r2SCAN on HSE06 geometries gives H in an interstitial position paired with a Si vacancy defect in alpha-quartz SiO2 (charge +1, spin 1, about C1 symmetry, nucleus: Si with 4 O at 1.61 to 1.70 Å, 3.7 Å from the atom with the most spin) (remark: the isotropic part lacks core polarization) an A_iso(²⁹Si) of -0.22 MHz and an axial spin-dipolar term b of the ²⁹Si A-tensor (A∥ = a_iso + 2b) of -0.27 MHz.
DD-PBE0 on HSE06 geometries predicts that a single vacancy paired with a Ga substitutional in Si (charge 0, spin 1/2, about Cs symmetry, nucleus: Si with 4 Si at 2.36 Å, 5.91 Å from the atom with the most spin, mean of 2 alike) (remark: the isotropic part lacks core polarization) has an A_iso(²⁹Si) of -11.2 MHz and an axial spin-dipolar term b of the ²⁹Si A-tensor (A∥ = a_iso + 2b) of -1.99 MHz.
PBEsol on HSE06 geometries predicts that N in an interstitial position paired with a F-for-C substitution in 4H-SiC (4H polytype, charge +1, spin 1/2, on the hexagonal site of C, about Cs symmetry, nucleus: Si with 3 C at 1.85 to 1.89 Å and 1 N at 1.86 Å, 1.86 Å from the atom with the most spin, mean of 2 alike) (remark: a lower, rearranged state exists; the isotropic part lacks core polarization) has an A_iso(²⁹Si) of -2.46 MHz and an axial spin-dipolar term b of the ²⁹Si A-tensor (A∥ = a_iso + 2b) of -0.92 MHz.
PBEsol on HSE06 geometries predicts that a Ti-for-Si substitution in Si2N2O (Cmc2_1, orthorhombic) (charge -1, spin 1/2, about C1 symmetry, nucleus: Si with 1 O at 1.64 Å and 3 N at 1.67 to 1.75 Å, 2.99 Å from the atom with the most spin) (remark: the isotropic part lacks core polarization) has an A_iso(²⁹Si) of -28.9 MHz and an axial spin-dipolar term b of the ²⁹Si A-tensor (A∥ = a_iso + 2b) of -1.07 MHz.
PBEsol on HSE06 geometries gives a Cr-for-Si substitution in beta-Si3N4 (charge 0, spin 1, about Cs symmetry, nucleus: Si with 4 N at 1.71 to 1.74 Å, 2.94 Å from the atom with the most spin, mean of 4 alike) (remark: the isotropic part lacks core polarization) an A_iso(²⁹Si) of -11.2 MHz and an axial spin-dipolar term b of the ²⁹Si A-tensor (A∥ = a_iso + 2b) of -0.91 MHz.
r2SCAN on HSE06 geometries predicts that a Si vacancy defect paired with a B-for-Ge substitution in zinc-blende Si0.5Ge0.5 (an ordered alloy, charge -1, spin 1, about C3v symmetry, nucleus: Si with 4 Ge at 2.40 to 2.42 Å, 2.42 Å from the atom with the most spin, mean of 6 alike) (remark: the ground state is unsure; the isotropic part lacks core polarization) has an A_iso(²⁹Si) of -17.2 MHz and an axial spin-dipolar term b of the ²⁹Si A-tensor (A∥ = a_iso + 2b) of -3.09 MHz.
PBEsol on HSE06 geometries predicts that a N-for-O substitution in zircon-type HfSiO4 (charge +3, spin 1, about C1 symmetry, nucleus: Si with 4 O at 1.58 to 1.77 Å, 2.4 Å from the atom with the most spin) (remark: this charge is never the stable one; a lower, rearranged state exists; the isotropic part lacks core polarization) has an A_iso(²⁹Si) of -23.3 MHz and an axial spin-dipolar term b of the ²⁹Si A-tensor (A∥ = a_iso + 2b) of -2.49 MHz.
HSE06 hybrid DFT predicts that Si on Hf's site in HfZrO4 (Pc) (polar orthorhombic phase, Hf and Zr in alternate (001) planes, charge -1, spin 1/2, about C1 symmetry, nucleus: Si with 3 O at 1.67 to 1.70 Å, part of the defect and with the most spin) (remark: the isotropic part lacks core polarization) has an A_iso(²⁹Si) of -1706 MHz and an axial spin-dipolar term b of the ²⁹Si A-tensor (A∥ = a_iso + 2b) of -58.9 MHz.